At the r2SCAN level, a dilute Ir dopant in Nb7IrGa24 [P4/mmm, #123] (remark: with the Ir on Ga) shows a solution energy E_sol of the solute of -0.53 eV, a dopant ΔH_sol at saturation of 0.57 eV and a change in supercell volume induced by a single dopant atom of 1.0 Å3.
According to r2SCAN, a dilute Fe dopant in W7Mo24Fe [Fm-3m, #225] has a solution energy E_sol of the solute of 0.60 eV, a dopant ΔH_sol at saturation of 0.60 eV, a change in supercell volume induced by a single dopant atom of -3.1 Å3 and a solute-vacancy binding energy of 0.06 eV.
According to r2SCAN, a dilute Ca dopant in CaTi11B24 [R-3m, #166] has a solution energy E_sol of the solute of 0.79 eV, a dopant ΔH_sol at saturation of 1.96 eV and a change in supercell volume induced by a single dopant atom of 8.0 Å3.
At the r2SCAN level, a dilute As solute in Pt15B16As [Cm] (remark: with the As on B) shows a solution energy E_sol of the solute of 1.57 eV, a dopant ΔH_sol at saturation of 3.03 eV, a change in supercell volume induced by a single dopant atom of 10.5 Å3 and a solute-vacancy binding energy of 1.01 eV.
At the r2SCAN level, a dilute Mo dopant in MoAg40Au15 [P1, #1] (remark: with the Mo on Ag) shows a solution energy E_sol of the solute of 1.94 eV, a dopant ΔH_sol at saturation of 1.94 eV, a change in supercell volume induced by a single dopant atom of 0.6 Å3 and a solute-vacancy binding energy of -0.01 eV.
According to r2SCAN, a dilute Fe solute in Ta24W7Fe [Fm-3m] (remark: with the Fe on Ta) has a solution energy E_sol of the solute of 0.24 eV, a dopant ΔH_sol at saturation of 0.42 eV and a change in supercell volume induced by a single dopant atom of -6.6 Å3.
According to r2SCAN, a dilute Os dopant in OsPt15Si8 [F-43m, #216] has a solution energy E_sol of the solute of -0.03 eV, a dopant ΔH_sol at saturation of 0.12 eV, a change in supercell volume induced by a single dopant atom of -1.5 Å3 and a solute-vacancy binding energy of -0.15 eV.
According to r2SCAN, a dilute Y dopant in YRh16Pt7 [Cm, #8] (remark: with the Y on Rh) has a solution energy E_sol of the solute of -1.97 eV, a dopant ΔH_sol at saturation of 2.26 eV, a change in supercell volume induced by a single dopant atom of 9.3 Å3 and a solute-vacancy binding energy of 0.35 eV.